First-principles data

elemental silicon (Fd-3m), N_Si at the (111) extrinsic stacking fault, charge 0, with its carrier, as in a heavily doped crystal by r2SCAN (VASP) -> relaxation volume (far from the fault) -26.0 Å³
CH3NC(CH3)NCH2/NiSi(010) (Ni/Si-terminated, axis convention b < a < c) by RPBE//rev-vdW-DF2 (remark: the same calculation in rev-vdW-DF2 missed its lab check) -> adsorption energy (negative if bound) -2.40 eV, formation energy (against CH4(g), NH3(g) and H2(g)) 4.38 eV
dissociation of adsorbed RuF5 into adsorbed RuF4 and F on Al-precovered Ru(0001) (13.8 Al atoms per nm²), 1.02 nm² cell by harmonic transition-state theory on optB88-vdW//rev-vdW-DF2 (remark: the same calculation in rev-vdW-DF2 missed its lab check on clean surfaces' barriers; may be too fast, as any rise to the separated fragments isn't counted; further bonds break past the saddle) -> log10 of the reaction probability per collision from the gas (300 °C) 0.0
Ta(NH2)F4 + NH3 → Ta(NH2)2F3 + HF (gas-phase protonolysis) by ωB97X-D3(BJ) -> Ta-F distance (reacting bond in the first reactant) 1.88 Å, Ta-F Mayer bond order (reacting bond in the first reactant) 1.00, Hirshfeld charge on the Ta in the first reactant 0.95 e, H-N distance (reacting bond in the second reactant) 1.01 Å, H-N Mayer bond order (reacting bond in the second reactant) 1.00